Simulation summary

Within PBEsol, the (10-10) facet of Co3GaMg2 (P6_3/mmc) (film thickness 8.4 Å) is found to have a mean NN distance of 2.448 angstrom, a distance between the top and bottom atomic planes of the slab of 7.086 angstrom and a shortest interatomic distance of 2.232 angstrom.

Within HSE06, the (010) facet of BrNaO2 (P2_1/c) (film thickness 5.7 Å) is found to have a mean NN distance of 1.873 angstrom, a distance between the top and bottom atomic planes of the slab of 3.884 angstrom and a shortest interatomic distance of 1.721 angstrom.

A sheet of WMoS2Te2 (Pm) (2 layers) was studied in r2SCAN+rVV10, where its mean NN distance equals 2.509 angstrom, its geometric thickness (center to center of the outermost atoms) equals 10.64 angstrom and its average spacing between neighboring layers equals 7.093 angstrom.

Within HSE06, the (11-20) surface of MgPb3S4 (R-3m) (10.1 Å film) is found to have a mean NN distance of 2.631 angstrom, a distance between the top and bottom atomic planes of the slab of 8.518 angstrom and a shortest interatomic distance of 2.418 angstrom.

Within r2SCAN, the (100) facet of C2NbSi (Pmn2_1) (film thickness 4.8 Å) is found to have a mean NN distance of 1.891 angstrom, a distance between the top and bottom atomic planes of the slab of 3.299 angstrom and a shortest interatomic distance of 1.826 angstrom.

The (010) surface of Cu2GeO3 (Cc) (5.3 Å film) was studied in HSE06, where its mean NN distance equals 1.750 angstrom, its distance between the top and bottom atomic planes of the slab equals 4.547 angstrom and its shortest interatomic distance equals 1.683 angstrom.

The (10-10) facet of CrRh5 (P-62m) (film thickness 16.0 Å) was studied in r2SCAN, where its mean NN distance equals 2.588 angstrom, its distance between the top and bottom atomic planes of the slab equals 14.69 angstrom and its shortest interatomic distance equals 2.512 angstrom.

Within r2SCAN, the (110) surface of TiMnFeCo (F-43m) (4.0 Å film) (remark: doubtful) is found to have a mean NN distance of 2.436 angstrom, a distance between the top and bottom atomic planes of the slab of 2.401 angstrom and a shortest interatomic distance of 2.381 angstrom.